Computed values

Li3BiO4 (Fmmm) by DD-r2SCANH -> optical transition energy (median) 8.348 eV
Si3GeO8 (P-4) by HSE06 -> optical transition energy (median) 15.01 eV, mixing energy relative to SiO2 and GeO2 in the I-42d structure 9.466 meV/atom
NaLiTi2Ir2Sn2 (P-4m2) by mBJ -> optical transition energy (median) 3.027 eV
In4Hf3O12 (P1) by PBEsol -> optical transition energy (median) 8.065 eV
ordered Cs0.5K1.5TeCl4I2 (P-4m2) by HSE06 -> optical transition energy (median) 5.606 eV
CuAgHgSiSe2Te2 (Aem2) by r2SCANh -> optical transition energy (median) 4.390 eV
HfGe3O8 (P2) by HSE06 -> optical transition energy (median) 12.05 eV
Cs2Na4CuAgO4 (Cmmm) by MS1 -> optical transition energy (median) 5.934 eV
delafossite AgAlO2 (R-3m) by HISS -> optical transition energy (median) 7.371 eV
ordered CaPb2Te1.5Se1.5 (Pmmm) by LAK -> optical transition energy (median) 3.314 eV
Ga2AlAsSb2 (P1) by PBEsol -> optical transition energy (median) 3.164 eV
MgAsSe3 (R-3) by r2SCAN+D3(BJ) -> optical transition energy (median) 4.761 eV